MACE-MPA-0 (machine-learned potential) predicts that Ba₃PbO₅ (space group P4̄3m) has an average volume per atom of 22.0 Å^3/atom.
r²SCAN predicts that Ca₃Zn₁₁ (space group Immm) has an average volume per atom of 18.0 Å^3/atom.